Calculated properties

Compound; Space group; Theory; Mean distance from the S site to its 2 nearest neighbours [Å]
TaNS; C2/m; HSE06 hybrid DFT; 2.530
P2S; P2_1/m; r2SCAN+D3(BJ); 2.165